Zn2SeTe [R3m], (11-20) surface, 8.4 Å film by HSE06@PBE => calculated direct band gap 2.469 eV [observed: bulk ZnSe0.5Te0.5 (alloy, F-43m): band gap = 2.3 eV]
HfSnO₄ [P3̄m1], Cl_O defect (next to 3 Sn), substituted fraction x = 1/16 by MACE-MPA-0+D3(BJ) (machine-learned potential) => substitution energy E_sub 1.52 eV
GeSe2 [I-42d], (110) surface, 8.5 Å film by DFT-HSE06 => calculated VBM–CBM gap 2.42 eV [observed: bulk GeSe2 (amorphous): optical gap = 2.2 eV (optical absorption)]
rock-salt InAs [Fm-3m], (001) surface, 11.3 Å film by DFT-PBEsol => calculated VBM–CBM gap 0.00 eV [observed: bulk InAs (cubic, F-43m): band gap = 0.36 eV (300 K)]
4H-germanium, (0001) surface, hydrogen-terminated film, 6.7 Å thick by DFT-PBE => slab thickness between the outermost non-H nuclei 4.040 Å, minimum pair distance r_min (H atoms omitted) 2.469 Å
Li₂PbIn [P4/mmm], neutral V_Pb defect, 32-atom supercell, elemental reference states by PET-OMAD-S (machine-learned potential) => energy of formation 0.79 eV
Pt₂Ni₆GeSi₃ [Pm], neutral V_Si defect (site 2 of 3), 24-atom supercell, elemental reference states by MACE-MPA-0 (machine-learned potential) => energy of formation 2.29 eV
1T-PtSSe, neutral V_Pt defect, 27-atom simulation cell by GFN1-xTB (tight binding) => electronic density of states near the Fermi level (within about 0.4 eV) 0.288 states/eV per atom
Bi₄AsTe₄Cl [C2/m], atomically thin sheet, number of layers: 1 by PBE+D3(BJ) => mean NN distance 3.023 Å, geometric thickness (center to center of the outermost atoms) 7.304 Å, cell length a 4.266 Å, b 7.398 Å
Fe6Co3PdNi2 [Cmmm], neutral Ni-on-Fe antisite (next to 4 Co, 4 Fe and 4 Ni), 24-atom cell by DFT-PBEsol => electronic density of states near the Fermi level (within about 0.4 eV) 0.990 states/eV per atom, spin polarisation in the vicinity of the Fermi level -41.88 %, M_tot per cell 41.92 μB, largest on-site spin moment 2.675 μB
A-lanthanum(III) oxide by DFT-HSE06 => calculated largest energy gap near the Fermi level 5.320 eV, calculated electronic gap between occupied and empty levels 5.320 eV [observed: band gap = 6.0 eV (approximate)]
ordered Al₀.₇₅Ga₀.₂₅N [Pm3̄m] by DFT-PBEsol => theoretical density 4.988 g/cc, mean NN distance 2.049 Å, cell length a 4.098 Å, average distance d_avg from Al to the 6 nearest atoms 2.049 Å, average distance d_avg from Ga to the 6 nearest atoms 2.049 Å